Computed values

According to GGA-PBEsol, tetragonal Ba2BiVO6 [No. 87] has a reciprocal of the direction-averaged inverse hole effective mass of 0.309 m_e.
At the SevenNet-0 (machine-learned potential) level, orthorhombic Ga4PAs3 [No. 38] shows a cell volume per atom of 22.9 Å3/atom.
According to HSE, cubic MgY2S4 [No. 227] (on the lattice of MgSc2S4) has a calculated band gap of 2.53 eV. Experimentally, unstrained MgY2S4 (monoclinic) has a band gap of 2.38 eV.
According to GFN1-xTB (tight binding), monoclinic SiGe [No. 8] (-2.4% uniaxial strain along [010]) (remark: doubtful: the gap is so narrow that the bands may be crossed or inverted) has a calculated band gap of 0.06 eV. In experiments on Si0.5Ge0.5 (alloy, amorphous), the optical gap is 1.45 eV (film, hydrogenated a-Si,Ge:H, about 50 at.% Ge, glow discharge, Tauc plot).
At the SevenNet-l3i5 (machine-learned potential) level, tetragonal Ca3ZnO4 [No. 123] shows a min. optical phonon freq. at Γ (imag. as negative) of -162.4 cm^-1.
At the PBE+D3(BJ) level, Y2Bi2Se3Te3 [Cm] (-4.5% biaxial strain in the (100) plane, other dimensions held) shows a reciprocal of the direction-averaged inverse hole effective mass of 0.214 m_e, an E_strained − E_unstrained of 40.49 meV/atom and a mean in-plane normal stress in the tension-positive convention of -5.193 GPa.
According to GGA-PBEsol, nickel (+1.6% uniaxial strain along [001]) has a magnetic moment of 0.62 μB per atom. Experimentally, unstrained Ni (Fm-3m) has a saturation moment per atom of 0.6 μB (bulk value).
At the LAK level, Ti3AlC2 [P63/mmc] (remark: doubtful: it includes the strain energy of another functional's geometry) shows an enthalpy of formation of -0.84 eV atom⁻¹.